Relaxed structures from a DFT study of interstitial Be at the threading screw (c-type) dislocation in AlN (P63mc)

They can include metastable forms and reference structures, such as a clean host or a free molecule. Learned potentials proposed many of the starting structures, and made any amorphous part.

The defect in the dipole's cell (Al336BeN336, charge -2), relaxed in r2SCAN:
673
Lattice="17.0646 -18.8737 2.4891 20.2065 18.8737 -2.4891 0 0 9.9566" pbc="T T T"
N 26.64 11.691 -1.453
N 15.796 14.386 -1.366
N 17.364 11.691 -1.347
N 23.549 11.695 -1.263
N 20.453 11.696 -1.228
N 18.892 14.417 -1.148
N 21.999 14.406 -1.089
Al 14.237 9.894 -1.011
Al 26.672 9.882 -0.912
Al 15.779 12.591 -0.852
N 20.44 17.112 -0.862
Al 15.809 7.228 -0.809
Al 25.132 7.179 -0.773
Al 17.35 9.902 -0.77
Al 20.456 9.892 -0.665
Al 23.564 9.887 -0.712
Al 18.888 12.601 -0.654
Al 25.114 12.58 -0.707
Al 18.909 7.197 -0.635
Al 22.024 7.184 -0.617
Al 22.001 12.588 -0.604
Al 17.304 15.308 -0.586
Al 17.354 4.511 -0.527
Al 23.608 4.475 -0.488
Al 20.466 4.5 -0.427
Al 20.435 15.286 -0.442
Al 18.886 1.815 -0.178
Al 21.965 1.799 -0.131
Al 25.011 1.753 -0.061
N 4.926 4.502 -0.126
Al 1.811 0.885 0.034
Al 35.98 0.889 0.034
Al 17.303 -0.873 0.137
Al 4.902 0.88 0.06
Al 32.812 0.956 0.082
N 7.988 4.609 0.095
N 32.866 4.573 0.053
Al 14.116 -0.91 0.218
Al 20.404 -0.887 0.161
Al 7.942 0.925 0.237
N 9.336 2.073 0.166
Al 23.483 -0.919 0.266
Be 27.871 1.018 0.306
Al 29.531 -1.085 0.396
N 9.603 7.196 0.419
Al 15.766 -3.569 0.512
Al 6.459 3.59 0.469
N 29.662 4.489 0.518
Al 26.461 -1.143 0.564
N 11.163 4.5 0.599
N 11.157 9.877 0.576
N 29.759 -4.528 0.708
Al 25.022 -3.692 0.67
Al 11.063 1.497 0.671
Al 31.33 3.559 0.678
Al 12.664 -3.518 0.822
Al 7.984 6.34 0.817
N 12.714 7.198 0.778
N 28.182 7.209 0.795
Al 9.452 3.767 0.884
N 14.263 9.89 0.89
Al 26.604 -6.365 0.964
N 7.973 -4.479 1.028
N 31.298 -1.812 0.971
N 26.631 9.886 0.986
N 15.813 12.595 1.045
Al 28.107 -3.723 1.072
N 12.871 1.963 1.05
N 26.606 4.483 1.062
N 14.284 4.554 1.118
N 15.822 7.209 1.092
N 25.078 7.192 1.12
N 17.366 9.899 1.129
Al 11.131 -6.272 1.153
N 9.556 -1.737 1.2
Al 11.124 6.3 1.182
Al 29.784 6.28 1.153
N 20.454 9.896 1.236
N 23.541 9.899 1.187
N 18.907 12.611 1.246
N 25.088 12.599 1.194
Al 9.575 -8.977 1.266
Al 29.74 -6.301 1.297
N 4.896 -4.473 1.313
N 18.907 7.183 1.266
N 21.999 7.183 1.286
Al 12.679 8.996 1.337
N 21.997 12.604 1.295
N 17.361 15.326 1.31
N 17.349 4.476 1.372
N 23.542 4.473 1.416
Al 28.227 8.983 1.41
Al 8.012 -6.296 1.518
Al 9.559 -3.617 1.489
N 6.429 -1.773 1.501
N 34.357 -1.719 1.523
Al 28.171 3.599 1.544
N 20.445 4.473 1.475
Al 14.231 11.691 1.475
N 20.454 15.306 1.456
Al 31.25 -3.551 1.562
N 3.347 -1.769 1.627
N 15.76 1.753 1.611
Al 12.707 3.681 1.573
Al 14.243 6.346 1.593
Al 26.67 6.29 1.571
Al 15.793 9.01 1.628
Al 26.65 11.653 1.63
N 27.854 1.747 1.743
N 18.859 1.772 1.722
Al 25.109 8.981 1.687
Al 17.339 11.697 1.728
Al 15.776 14.396 1.685
N 21.93 1.764 1.77
N 24.912 1.779 1.798
Al 17.342 6.301 1.832
Al 18.897 8.993 1.799
Al 22.005 8.989 1.825
Al 20.443 11.692 1.847
Al 23.552 11.685 1.814
Al 6.461 -3.609 1.886
N 1.817 0.925 1.933
N 35.985 0.941 1.928
Al 15.777 3.612 1.942
Al 20.454 6.294 1.932
Al 23.565 6.29 1.866
Al 18.877 14.397 1.927
Al 3.348 -3.599 2.038
N 17.294 -0.924 2.031
N 4.911 0.928 1.964
N 32.813 1.04 2.005
Al 25.105 3.604 2.03
Al 21.995 14.382 1.988
N 14.091 -0.967 2.138
N 20.409 -0.926 2.062
Al 32.717 -0.861 2.12
N 7.95 0.937 2.1
Al 18.889 3.605 2.116
Al 22.003 3.599 2.146
Al 7.884 -0.891 2.202
N 23.515 -0.941 2.172
Al 10.681 -0.736 2.179
Al 29.288 0.463 2.211
Al 14.129 0.954 2.211
Al 20.438 17.074 2.212
N 15.774 -14.351 2.335
N 18.887 -14.371 2.285
N 18.865 -3.609 2.305
Al 1.787 -0.908 2.321
Al 4.888 -0.913 2.303
Al 35.927 -0.895 2.284
N 15.752 -3.606 2.407
N 21.972 -3.626 2.362
N 26.609 -1.043 2.417
Al 17.306 0.916 2.378
Al 20.402 0.909 2.446
N 10.968 0.98 2.418
N 6.481 3.615 2.374
N 17.334 -11.675 2.472
N 20.437 -11.684 2.472
N 18.882 -8.987 2.519
N 17.323 -6.289 2.502
N 20.427 -6.302 2.478
Al 26.387 0.812 2.462
Al 23.451 0.903 2.524
N 23.53 -11.658 2.613
N 14.227 -11.64 2.616
N 15.782 -8.98 2.605
N 21.982 -8.994 2.577
N 23.533 -6.331 2.605
N 25.069 -3.668 2.57
Al 3.36 1.779 2.635
N 31.355 3.822 2.572
N 14.216 -6.32 2.68
N 12.64 -3.669 2.726
Al 18.859 -1.781 2.72
Al 34.44 1.806 2.651
N 9.56 3.686 2.743
N 8.03 6.315 2.716
Al 17.324 -15.29 2.804
Al 20.427 -15.299 2.821
N 12.655 -8.964 2.839
N 25.101 -9.013 2.773
Al 15.738 -1.759 2.754
Al 21.964 -1.798 2.784
Al 6.439 1.779 2.755
Al 14.216 -15.273 2.908
N 11.092 -11.646 2.905
N 26.646 -6.348 2.861
Al 4.914 4.478 2.95
N 9.604 8.973 2.913
Al 18.881 -12.599 3
Al 17.324 -4.474 2.992
Al 20.417 -4.487 2.97
N 28.182 -3.684 2.97
Al 25.059 -1.84 2.999
Al 9.5 1.839 3.037
N 29.771 6.41 3.035
Al 15.782 -12.584 3.066
Al 21.974 -12.596 3.074
Al 17.338 -9.894 3.122
Al 20.425 -9.898 3.113
Al 18.878 -7.187 3.088
Al 21.965 -7.198 3.144
N 11.085 -6.286 3.053
Al 23.504 -4.518 3.103
N 29.786 -1.078 3.112
Al 31.481 2.062 3.069
Al 32.936 4.601 3.116
N 11.165 6.271 3.083
Al 23.514 -9.885 3.248
N 9.534 -8.97 3.162
Al 15.794 -7.193 3.186
N 29.778 -6.301 3.199
Al 14.244 -4.525 3.178
Al 7.983 4.513 3.227
N 12.713 8.967 3.237
Al 12.688 -12.554 3.276
Al 14.24 -9.87 3.277
Al 25.068 -7.216 3.337
Al 12.73 -1.949 3.32
N 28.196 9.023 3.31
Al 12.683 -7.184 3.45
N 7.953 -6.322 3.417
Al 26.6 -4.542 3.388
N 9.421 -3.721 3.359
N 28.127 3.919 3.382
N 14.268 11.668 3.374
Al 26.637 -9.887 3.504
N 31.34 -3.557 3.469
Al 28.229 -1.866 3.452
N 29.798 1.553 3.495
N 12.679 3.521 3.471
N 14.257 6.272 3.487
N 26.6 6.382 3.472
Al 9.57 7.184 3.49
N 15.814 8.975 3.526
N 26.633 11.685 3.53
Al 11.129 -9.875 3.558
Al 28.191 -7.195 3.63
Al 11.101 -4.501 3.649
Al 29.827 4.619 3.574
N 25.076 9.012 3.588
N 17.37 11.677 3.626
N 15.845 14.368 3.577
Al 11.08 4.493 3.696
N 17.356 6.27 3.731
N 18.909 8.975 3.699
N 21.998 8.983 3.728
Al 11.126 9.881 3.655
N 20.455 11.692 3.749
N 23.545 11.705 3.715
Al 9.566 -7.199 3.799
Al 29.748 -4.498 3.785
N 6.425 -3.574 3.795
N 10.963 -1.379 3.786
N 15.795 3.567 3.833
N 20.451 6.272 3.832
N 23.541 6.274 3.772
N 18.911 14.4 3.83
N 3.338 -3.571 3.937
N 25.095 3.58 3.928
Al 12.669 7.19 3.868
Al 28.232 7.22 3.867
N 22.007 14.407 3.89
N 7.906 -0.871 4.049
N 32.839 -0.804 4.038
Al 28.088 2.132 3.962
N 18.895 3.575 4.014
N 21.997 3.57 4.048
Al 14.232 9.886 3.969
Al 7.962 -4.593 4.143
N 14.129 0.872 4.127
Al 26.663 9.885 4.066
Al 15.793 12.579 4.118
N 20.468 17.108 4.115
Al 9.287 -2.056 4.189
Al 31.169 -1.741 4.193
N 1.801 -0.878 4.221
N 4.884 -0.878 4.202
N 35.971 -0.865 4.18
Al 14.206 4.492 4.171
Al 26.613 4.64 4.176
Al 15.785 7.195 4.169
Al 25.096 7.232 4.209
Al 17.345 9.888 4.207
N 17.31 0.882 4.27
N 20.426 0.88 4.344
N 26.635 0.886 4.315
Al 12.47 1.776 4.293
Al 18.896 7.191 4.342
Al 20.45 9.89 4.314
Al 23.552 9.903 4.267
Al 18.893 12.589 4.324
Al 25.113 12.586 4.271
Al 4.895 -4.502 4.391
N 23.53 0.872 4.417
Al 17.326 4.499 4.448
Al 22.008 7.19 4.365
Al 22 12.592 4.375
Al 17.335 15.283 4.396
N 3.405 1.809 4.534
N 34.557 1.868 4.535
Al 23.574 4.49 4.507
Al 20.447 15.283 4.535
Al 6.43 -1.81 4.636
N 15.806 -1.812 4.649
N 18.888 -1.809 4.618
Al 34.358 -1.775 4.571
Al 15.712 1.811 4.63
Al 20.451 4.497 4.551
N 17.334 -15.251 4.704
N 20.439 -15.264 4.721
Al 3.343 -1.808 4.711
N 21.994 -1.823 4.683
N 6.535 1.803 4.656
N 14.229 -15.211 4.806
Al 18.865 1.813 4.793
N 18.89 -12.575 4.899
N 17.332 -4.497 4.89
N 20.433 -4.505 4.87
N 25.131 -1.823 4.888
N 9.724 1.845 4.897
Al 21.984 1.809 4.859
Al 25.139 1.778 4.856
N 31.777 2.235 4.907
N 4.955 4.491 4.852
N 21.993 -12.578 4.974
N 15.784 -12.547 4.966
N 17.34 -9.882 5.021
N 20.438 -9.89 5.012
N 18.884 -7.193 4.987
N 21.985 -7.204 5.042
N 23.542 -4.523 5
Al 1.841 0.884 5.012
Al 4.947 0.876 5.049
Al 36.04 0.894 5.008
N 32.994 4.717 5.009
Al 17.327 -17.085 5.105
N 23.542 -9.89 5.146
N 15.797 -7.203 5.082
N 14.271 -4.59 5.072
Al 17.347 -0.874 5.104
Al 20.439 -0.885 5.135
Al 33.037 0.967 5.09
N 8.071 4.502 5.117
N 12.691 -12.461 5.162
N 14.231 -9.833 5.173
N 25.099 -7.223 5.233
N 12.911 -2.055 5.154
Al 14.305 -0.914 5.242
Al 23.545 -0.895 5.245
Al 8.141 0.916 5.164
N 12.66 -7.165 5.349
N 26.656 -4.544 5.273
Al 30.118 1.545 5.282
Al 15.792 -14.376 5.417
Al 18.884 -14.395 5.364
Al 18.887 -3.575 5.384
Al 21.982 -3.59 5.444
N 28.305 -1.803 5.419
N 29.891 4.76 5.439
N 9.617 7.179 5.387
N 11.111 -9.819 5.451
N 28.226 -7.214 5.529
N 11.091 -4.479 5.549
Al 15.795 -3.582 5.473
Al 26.688 -0.833 5.499
Al 6.487 3.571 5.463
Al 17.346 -11.688 5.552
Al 20.432 -11.695 5.551
Al 18.889 -8.986 5.597
Al 17.346 -6.277 5.577
Al 20.432 -6.284 5.557
Al 25.087 -3.602 5.642
Al 11.177 -1.493 5.643
N 11.189 4.494 5.59
N 11.157 9.862 5.553
Al 23.517 -11.684 5.701
Al 14.263 -11.636 5.695
Al 15.811 -8.981 5.686
Al 21.976 -8.991 5.658
N 9.54 -7.171 5.698
Al 23.528 -6.302 5.682
N 29.802 -4.523 5.678
N 28.513 2.307 5.722
Al 31.502 3.864 5.738
Al 14.276 -6.326 5.771
Al 9.591 3.518 5.806
Al 8.025 6.281 5.787
N 12.712 7.183 5.764
N 28.195 7.252 5.779
Al 12.696 -8.959 5.915
Al 25.08 -9.004 5.851
Al 26.629 -6.314 5.936
Al 12.799 -3.755 5.857
N 14.264 9.875 5.867
Al 11.155 -11.619 5.974
N 7.963 -4.539 6.047
Al 28.184 -3.612 5.997
N 9.372 -1.952 6.002
N 26.637 9.921 5.967
N 15.836 12.552 6.02
Al 11.131 -6.284 6.115
N 31.373 -1.802 6.127
N 14.276 4.487 6.053
N 26.591 4.609 6.053
N 15.818 7.188 6.065
N 25.073 7.232 6.111
N 17.371 9.88 6.106
Al 9.58 -8.971 6.24
N 12.693 1.743 6.222
Al 11.122 6.278 6.172
Al 29.855 6.441 6.151
N 18.912 7.177 6.244
N 20.458 9.891 6.216
N 23.54 9.913 6.168
N 18.914 12.599 6.227
N 25.098 12.616 6.171
Al 29.741 -6.293 6.287
N 4.898 -4.464 6.291
Al 28.328 3.981 6.251
N 22.008 7.175 6.267
Al 12.681 8.984 6.316
N 22.002 12.608 6.275
N 17.369 15.302 6.303
N 23.578 4.441 6.411
N 17.354 4.478 6.351
Al 28.23 9.023 6.389
Al 14.236 11.676 6.447
N 20.462 15.305 6.435
Al 8.008 -6.332 6.519
Al 9.54 -3.674 6.517
Al 31.317 -3.625 6.516
N 34.443 -1.768 6.473
N 6.478 -1.743 6.532
N 15.817 1.782 6.532
Al 12.691 3.624 6.508
N 20.461 4.468 6.454
Al 14.239 6.303 6.547
N 3.368 -1.765 6.613
Al 26.66 6.364 6.591
Al 15.793 8.994 6.602
Al 26.671 11.696 6.609
Al 29.865 -0.943 6.735
N 18.889 1.775 6.692
Al 25.109 9.014 6.674
Al 17.352 11.673 6.709
Al 15.811 14.324 6.693
N 25.135 1.659 6.777
N 21.985 1.76 6.754
Al 17.346 6.3 6.81
Al 23.579 6.278 6.844
Al 18.903 8.986 6.778
Al 22.012 8.986 6.804
Al 20.451 11.688 6.827
Al 23.559 11.697 6.793
Al 6.469 -3.602 6.866
N 1.849 0.925 6.912
N 4.959 0.93 6.944
N 36.041 0.936 6.91
Al 15.787 3.617 6.919
Al 20.461 6.29 6.911
Al 18.892 14.388 6.908
N 17.38 -17.049 7.001
Al 3.355 -3.595 7.02
N 17.337 -0.921 7.009
N 20.426 -0.927 7.035
N 30.191 0.837 6.967
N 33.037 0.951 6.953
Al 25.176 3.549 6.999
Al 22.005 14.386 6.967
N 23.514 -0.965 7.14
Al 8.107 -0.945 7.149
N 14.294 -0.932 7.109
Al 32.897 -0.88 7.085
N 8.162 0.978 7.083
Al 18.901 3.606 7.09
Al 22.023 3.594 7.133
Al 11.582 0.715 7.188
Al 14.367 0.893 7.223
Al 20.451 17.074 7.193
N 18.908 -14.37 7.264
N 15.812 -14.336 7.315
N 18.878 -3.608 7.284
N 21.974 -3.632 7.343
Al 1.808 -0.907 7.302
Al 4.927 -0.91 7.287
Al 35.965 -0.901 7.262
N 15.776 -3.605 7.379
N 26.584 -1.103 7.41
N 11.263 -1 7.413
Al 17.351 0.919 7.352
Al 20.435 0.908 7.418
N 6.504 3.613 7.358
N 17.351 -11.667 7.451
N 20.451 -11.69 7.451
N 18.891 -8.988 7.497
N 17.335 -6.288 7.478
N 20.432 -6.307 7.456
N 25.064 -3.708 7.531
Al 23.537 0.887 7.467
Al 28.632 1.801 7.495
N 23.555 -11.695 7.596
N 14.271 -11.586 7.593
N 15.799 -8.96 7.585
N 21.989 -9.009 7.555
N 23.53 -6.348 7.578
Al 3.389 1.78 7.61
N 31.359 3.703 7.579
N 25.101 -9.033 7.746
N 14.237 -6.295 7.672
N 12.695 -3.68 7.718
Al 18.88 -1.78 7.702
Al 6.513 1.763 7.691
Al 34.5 1.798 7.665
N 9.618 3.676 7.71
N 8.042 6.326 7.678
Al 17.348 -15.287 7.785
Al 20.447 -15.3 7.799
N 12.677 -8.924 7.815
N 26.636 -6.387 7.828
Al 15.807 -1.774 7.776
Al 21.959 -1.801 7.766
Al 31.493 1.803 7.844
Al 14.256 -15.253 7.879
N 11.151 -11.547 7.877
N 28.167 -3.797 7.863
Al 25.005 -1.891 7.948
Al 26.551 0.675 7.887
Al 4.925 4.47 7.932
N 9.601 8.969 7.892
Al 15.8 -12.57 8.042
Al 18.892 -12.599 7.979
N 11.091 -6.252 8.018
Al 17.336 -4.477 7.968
Al 20.419 -4.493 7.95
Al 12.751 -1.839 8.032
Al 21.986 -12.608 8.055
Al 17.345 -9.889 8.102
Al 20.43 -9.904 8.091
N 9.544 -8.932 8.144
Al 18.883 -7.19 8.067
Al 21.965 -7.212 8.12
Al 23.497 -4.54 8.077
N 28.272 3.649 8.126
Al 32.918 4.53 8.125
N 11.169 6.294 8.074
N 29.778 6.343 8.051
Al 23.523 -9.91 8.223
Al 15.807 -7.18 8.173
N 29.775 -6.326 8.185
Al 14.274 -4.502 8.206
Al 8.01 4.528 8.156
N 12.717 8.978 8.215
Al 12.743 -12.461 8.263
Al 14.259 -9.834 8.259
Al 25.06 -7.24 8.311
Al 9.526 1.954 8.293
N 28.197 9.001 8.287
N 14.267 11.671 8.347
Al 12.694 -7.154 8.424
N 7.992 -6.255 8.415
Al 26.584 -4.596 8.352
N 31.401 -3.728 8.398
N 9.571 -3.516 8.415
Al 28.034 -2.036 8.376
N 12.831 3.726 8.376
N 14.298 6.328 8.447
Al 26.638 -9.905 8.479
Al 11.154 -9.811 8.543
N 29.762 -1.4 8.5
N 26.653 6.27 8.482
Al 9.571 7.186 8.474
N 15.825 8.996 8.502
Al 28.186 -7.213 8.609
Al 11.171 -4.482 8.648
Al 29.828 4.501 8.564
N 25.096 8.983 8.57
Al 11.126 9.874 8.633
Al 11.152 4.51 8.658
N 17.369 6.281 8.712
N 23.558 6.256 8.742
N 18.913 8.981 8.679
N 22.005 8.978 8.705
Al 9.583 -7.166 8.791
Al 29.736 -4.515 8.758
N 6.454 -3.556 8.757
N 11.291 1.371 8.782
N 15.825 3.581 8.829
N 20.461 6.273 8.81
Al 12.687 7.205 8.834
N 3.354 -3.568 8.918
N 25.126 3.496 8.899
Al 28.244 7.192 8.859
N 32.912 -0.865 8.957
N 18.913 3.577 8.99
N 22.01 3.566 9.031
Al 8.041 -4.479 9.104
Al 31.437 -1.979 9.086
N 8.114 -0.862 9.062
N 14.347 0.873 9.069
Al 26.771 4.433 9.111
Al 9.775 -1.762 9.219
N 1.815 -0.879 9.201
N 4.934 -0.876 9.179
N 35.983 -0.873 9.164
Al 12.963 2.059 9.197
Al 14.287 4.599 9.171
N 17.357 0.882 9.25
N 20.42 0.871 9.315
Al 4.922 -4.487 9.368
N 23.479 0.835 9.36
N 3.369 1.811 9.508
Al 6.53 -1.8 9.555
N 18.849 -1.811 9.601
Al 34.388 -1.783 9.573
N 6.449 1.822 9.586
N 34.443 1.832 9.564
N 17.347 -15.252 9.686
N 20.453 -15.263 9.698
Al 3.372 -1.804 9.682
N 15.724 -1.798 9.676
N 21.939 -1.838 9.664
N 26.397 0.56 9.738
Al 15.812 1.817 9.673
N 31.358 1.942 9.679
N 14.243 -15.229 9.785
N 20.407 -4.514 9.849
N 24.952 -1.979 9.838
N 18.889 -12.575 9.879
N 15.783 -12.549 9.943
N 17.301 -4.492 9.869
N 12.546 -1.84 9.89
N 21.996 -12.585 9.954
N 17.328 -9.877 10.001
N 20.429 -9.896 9.99
N 18.868 -7.193 9.967
N 21.965 -7.222 10.019
N 23.491 -4.58 9.975
Al 17.357 -17.085 10.087
N 23.534 -9.9 10.12
N 15.767 -7.179 10.069
N 14.189 -4.496 10.096
N 12.683 -12.509 10.158
N 14.22 -9.843 10.157
N 25.075 -7.255 10.211
N 27.947 -2.111 10.217
Al 18.891 -14.395 10.343
N 12.643 -7.164 10.321
N 26.595 -4.633 10.255
Al 15.793 -14.376 10.39
N 11.106 -9.84 10.44
Al 18.865 -3.578 10.363
Al 21.957 -3.605 10.418
Al 17.341 -11.686 10.53
Al 20.432 -11.699 10.53
N 28.217 -7.229 10.51
Al 20.419 -6.29 10.535
N 11.067 -4.485 10.541
Al 18.882 -8.987 10.576
Al 21.968 -9.002 10.635
Al 17.33 -6.273 10.561
Al 14.253 -11.655 10.678
Al 23.521 -11.689 10.671
Al 15.794 -8.973 10.667
N 9.541 -7.171 10.687
Al 14.232 -6.278 10.747
Al 23.506 -6.334 10.662
Al 25.071 -9.022 10.829
Al 12.689 -8.96 10.899
Al 11.153 -11.651 10.972
N 17.337 -17.055 11.985
